* Ba2F3Cl (R3m), on the lattice of Sr2F3Cl: PBEsol (remark: without LO-TO splitting) highest-frequency Γ mode without LO–TO splitting 337 cm⁻¹